* nickel disilicide (NiSi2) in Fm-3m, -1.2% axial strain in the [001] direction: MACE-MPA-0 (machine-learned potential) (remark: without LO-TO splitting) highest zone-center phonon 280 cm⁻¹